DFT results

1. Y2CuIn in P4/mmm: HSE06 hybrid DFT (remark: doubtful) Fermi-surface average of vF 5.507 10⁵ m/s
2. rubidium arsenide (RbAs) in Cmcm, on the lattice of CsAs: HSE06 hybrid DFT (remark: doubtful) Fermi-surface average of vF 4.947 10⁵ m/s
3. Sc2NiAl in P4/mmm, on the lattice of Sc2NiIn: AM05 (remark: doubtful) Fermi-surface average of vF 4.043 10⁵ m/s
4. L12 Ni3Ge in Pm-3m, -4.5% biaxial strain in the (111) plane: HSE06 hybrid DFT Fermi-surface average of vF 2.425 10⁵ m/s, energy difference ΔE with respect to the unstrained lattice 65.45 meV atom⁻¹, mean in-plane stress (negative in compression) -23.48 GPa
5. Sc-Zr-Ru-Co compound ScZrRuCo in F-43m, on the lattice of ScZrRuIr: DFT-LDA (remark: doubtful) Fermi-surface average of vF 3.503 10⁵ m/s
6. Zr-Pd compound ZrPd in P4/nmm: MS-B86bl (remark: doubtful) Fermi-surface average of vF 2.872 10⁵ m/s
7. CdSbP in P3m1: sX-LDA (remark: doubtful) Fermi-surface average of vF 9.368 10⁵ m/s
8. Al2ScSn in P4/mmm: DFT-LDA (remark: doubtful) Fermi-surface average of vF 6.008 10⁵ m/s
9. L10 AuCu in P4/mmm, -2.4% uniaxial strain along [001]: optB88-vdW (remark: doubtful) Fermi-surface average of vF 9.434 10⁵ m/s
10. CaCu in R-3m: DFT (PBEsol) (remark: doubtful) Fermi-surface average of vF 4.928 10⁵ m/s, polarization-averaged intraband plasma energy 4.792 eV, unscreened plasma energy in the basal plane 4.917 eV
11. Pd2CuIn in P4/mmm, on the lattice of Ag2CuIn: HSE06 hybrid DFT (remark: doubtful) Fermi-surface average of vF 7.358 10⁵ m/s
12. Mg2AuSn in P4/mmm: vdW-DF3-opt2 Fermi-surface average of vF 10.60 10⁵ m/s